| Compound | Functional | Remark | Result |
|---|---|---|---|
| CdS–InAs₀.₆₂₅P₀.₃₇₅ heterointerface grown on InAs₀.₅₆₂₅P₀.₄₃₇₅(110) | HSE06+SOC | this method failed a lab check: barrier for electrons | CBM of InAs₀.₆₂₅P₀.₃₇₅ relative to CdS -0.0810 eV |
| Al₀.₈₁₂₅Ga₀.₁₈₇₅As₀.₉₃₇₅Sb₀.₀₆₂₅–GaAs heterointerface grown on AlAs₀.₉₃₇₅Sb₀.₀₆₂₅(001) | HSE06+SOC | - | CBM of GaAs relative to Al₀.₈₁₂₅Ga₀.₁₈₇₅As₀.₉₃₇₅Sb₀.₀₆₂₅ -0.277 eV; VBM of Al₀.₈₁₂₅Ga₀.₁₈₇₅As₀.₉₃₇₅Sb₀.₀₆₂₅ relative to GaAs -0.377 eV; theoretical bandgap of Al₀.₈₁₂₅Ga₀.₁₈₇₅As₀.₉₃₇₅Sb₀.₀₆₂₅ 1.85 eV; theoretical bandgap of GaAs 1.19 eV |
| AlP–In₀.₂₅Ga₀.₇₅P heterointerface grown on Al₀.₁₂₅Ga₀.₈₇₅P(001) | HSE06+SOC | - | CBM of In₀.₂₅Ga₀.₇₅P relative to AlP 0.524 eV; VBM of AlP relative to In₀.₂₅Ga₀.₇₅P -0.704 eV; theoretical bandgap of AlP 2.21 eV; theoretical bandgap of In₀.₂₅Ga₀.₇₅P 2.03 eV |
| β-Ga2O3/β-Al0.25Ga1.75O3 on β-Ga2O3(−201) | a dielectric-dependent hybrid+SOC | - | CBM of β-Al₀.₂₅Ga₁.₇₅O₃ relative to β-Ga₂O₃ 0.151 eV; theoretical bandgap of β-Ga₂O₃ 5.05 eV; theoretical bandgap of β-Al₀.₂₅Ga₁.₇₅O₃ 5.25 eV |
| β-In₀.₂₅Ga₁.₇₅O₃–β-Ga₂O₃ heterointerface grown on β-Ga₂O₃(010) | a dielectric-dependent hybrid+SOC | - | CBM of β-Ga₂O₃ relative to β-In₀.₂₅Ga₁.₇₅O₃ 0.237 eV; theoretical bandgap of β-In₀.₂₅Ga₁.₇₅O₃ 4.85 eV; theoretical bandgap of β-Ga₂O₃ 5.04 eV |
| GaAs–Al₀.₂₅Ga₀.₇₅As₀.₅₆₂₅Sb₀.₄₃₇₅ heterointerface grown on GaAs(001) | HSE06+SOC | - | CBM of Al₀.₂₅Ga₀.₇₅As₀.₅₆₂₅Sb₀.₄₃₇₅ relative to GaAs 0.302 eV; VBM of GaAs relative to Al₀.₂₅Ga₀.₇₅As₀.₅₆₂₅Sb₀.₄₃₇₅ -0.480 eV; theoretical bandgap of GaAs 1.30 eV; theoretical bandgap of Al₀.₂₅Ga₀.₇₅As₀.₅₆₂₅Sb₀.₄₃₇₅ 1.13 eV |
| Ge₀.₉₀₆₂₅Sn₀.₀₉₃₇₅–Ge₀.₉₃₇₅Sn₀.₀₆₂₅ heterointerface grown on Ge₀.₉₀₆₂₅Sn₀.₀₉₃₇₅(001) | HSE06+SOC | - | CBM of Ge₀.₉₃₇₅Sn₀.₀₆₂₅ relative to Ge₀.₉₀₆₂₅Sn₀.₀₉₃₇₅ 0.0214 eV; VBM of Ge₀.₉₀₆₂₅Sn₀.₀₉₃₇₅ relative to Ge₀.₉₃₇₅Sn₀.₀₆₂₅ 0.0194 eV; theoretical bandgap of Ge₀.₉₀₆₂₅Sn₀.₀₉₃₇₅ 0.363 eV; theoretical bandgap of Ge₀.₉₃₇₅Sn₀.₀₆₂₅ 0.404 eV |
| In0.1875Al0.5625Ga0.25Sb/Al0.5625Ga0.4375As0.375Sb0.625 on GaSb(110) | HSE06+SOC | - | CBM of Al₀.₅₆₂₅Ga₀.₄₃₇₅As₀.₃₇₅Sb₀.₆₂₅ relative to In₀.₁₈₇₅Al₀.₅₆₂₅Ga₀.₂₅Sb -0.325 eV; VBM of In₀.₁₈₇₅Al₀.₅₆₂₅Ga₀.₂₅Sb relative to Al₀.₅₆₂₅Ga₀.₄₃₇₅As₀.₃₇₅Sb₀.₆₂₅ 0.228 eV; theoretical bandgap of In₀.₁₈₇₅Al₀.₅₆₂₅Ga₀.₂₅Sb 1.07 eV; theoretical bandgap of Al₀.₅₆₂₅Ga₀.₄₃₇₅As₀.₃₇₅Sb₀.₆₂₅ 0.973 eV |
| LaInO₃–YLuO₃ heterointerface grown on BaSn₀.₅Ti₀.₅O₃(001) | a dielectric-dependent hybrid+SOC | this method failed a lab check: barrier for electrons | CBM of YLuO₃ relative to LaInO₃ 1.63 eV |
| AlP/In0.5625Ga0.4375P on GaAs(001) | HSE06+SOC | - | CBM of In₀.₅₆₂₅Ga₀.₄₃₇₅P relative to AlP 0.402 eV; VBM of AlP relative to In₀.₅₆₂₅Ga₀.₄₃₇₅P -0.454 eV; theoretical bandgap of AlP 1.89 eV; theoretical bandgap of In₀.₅₆₂₅Ga₀.₄₃₇₅P 1.84 eV |
| Zn0.75Mg0.25S0.625Te0.375/Hg0.5Zn0.4375Mg0.0625S on MgS(110) | HSE06+SOC | - | CBM of Hg₀.₅Zn₀.₄₃₇₅Mg₀.₀₆₂₅S relative to Zn₀.₇₅Mg₀.₂₅S₀.₆₂₅Te₀.₃₇₅ -1.30 eV; VBM of Zn₀.₇₅Mg₀.₂₅S₀.₆₂₅Te₀.₃₇₅ relative to Hg₀.₅Zn₀.₄₃₇₅Mg₀.₀₆₂₅S 0.601 eV; theoretical bandgap of Zn₀.₇₅Mg₀.₂₅S₀.₆₂₅Te₀.₃₇₅ 2.33 eV; theoretical bandgap of Hg₀.₅Zn₀.₄₃₇₅Mg₀.₀₆₂₅S 1.63 eV |
| AlP–AlAs₀.₃₇₅P₀.₆₂₅ heterointerface grown on GaAs₀.₅P₀.₅(001) | HSE06+SOC | - | CBM of AlAs₀.₃₇₅P₀.₆₂₅ relative to AlP 0.166 eV; VBM of AlP relative to AlAs₀.₃₇₅P₀.₆₂₅ -0.189 eV; theoretical bandgap of AlP 2.10 eV; theoretical bandgap of AlAs₀.₃₇₅P₀.₆₂₅ 2.07 eV |